First-principles data

Within LAK, CrTiSiC3 (P3m1, no. 156) is found to have a magnetic moment of 0.33 μB/atom.

MgHfPtZn (P-42m) was studied in DFT (PBEsol), where its volume equals 16.7 Å³/atom.

ReCo2Si (Fm-3m) was studied in DFT (PBEsol), where its magnetic moment equals 0.66 μB/atom.

Within r2SCAN meta-GGA, francium sodium silver sulfide (Fr4NaAg3S4) (C2/m, no. 12) (at 4 GPa) is found to have a hole mass (harmonic mean over directions) of 1.037 m_e.

Within r2SCAN+D3(BJ), AgGaP2Se6 (P-31c) (+1% biaxial strain in the (0001) plane, other dimensions held) is found to have a calculated smallest direct gap of 0.862 eV. Experimentally, unstrained AgGaP2Se6 (α, orthorhombic, Pbca) has a band gap of 2.6 eV.

Within DFT (PBEsol), VCo2Pt intermetallic (P4/mmm, no. 123) is found to have a magnetic moment of 0.18 μB/atom.

iron gallium oxide (Fe2Ga2O5) (P-3m1, no. 164) (no spin) was studied in vdW-DF-cx, where its density of states within about 0.4 eV of the Fermi level equals 1.059 states/eV per atom.

Within DFT (PBEsol), iron cobalt palladium boride (Fe4Co3PdB4) (Amm2, no. 38) (+3.6% shear strain between [100] and [010]) is found to have a density of states within about 0.4 eV of the Fermi level of 0.899 states/eV per atom, a spin polarisation near the Fermi level of -31.69 %, a largest spin moment on one atom of 1.871 μB, an energy relative to the unstrained cell of 4.233 meV/atom and a shear stress of 4.213 GPa.

MoFeGa (Imm2) (spins parallel) was studied in mBEEF, where its magnetic moment equals 0.51 μB/atom.

Fe5Sn (P-3m1) was studied in DFT-LDA, where its volume equals 11.9 Å³/atom.

Within MACE-MPA-0+D3(BJ) (machine-learned potential), orthorhombic SiSe2 (-3% biaxial strain in the (001) plane) is found to have an energy relative to the unstrained cell of 5.464 meV/atom and a mean in-plane stress, positive in tension of -1.032 GPa.

Within HSE06 hybrid DFT, Pd7Sn3 intermetallic (C2/m, no. 12) is found to have a formation energy of -0.69 eV/atom.